Simulation summary

r2SCAN on r2SCAN+rVV10 geometries gives a surface O atom (bonded to Si, and to Ga of the adsorbate; 0.3 Å below the adsorbate-free surface's top heavy atom) beside the adsorbed product of the step O-GaMe2* + O3 → O-GaMe(OOOMe)* (earlier: GaMe3 binds at O-H and loses Me as CH4) on α-cristobalite SiO$_{2}$ (101) with silanol number α$_{OH}$ = 4.9 nm⁻² (single silanols) (coverage 0.61 per nm²) (remark: the product may have lower forms) a ground-state Bader charge of O of -1.49 e and a net Bader charge of the core-ionized oxygen atom, core-hole charge included of -0.83 e.